{"compound": "SnGeBi2Sb2Te8", "space_group": "C2/m, monoclinic", "method": "DFT (PBEsol)", "remark": "doubtful: it includes the strain energy of another functional's geometry", "energy of mixing from SnBiSbTe4 and GeBiSbTe4 in the C2/m structure [meV/atom]": 1.094}